First-principles data

- monoclinic At1 Br3 Hg2 (Cm): r2SCAN+D3(BJ) average distance from At to the nearest atom 2.719 angstrom, average distance from Br to the nearest atom 2.504 angstrom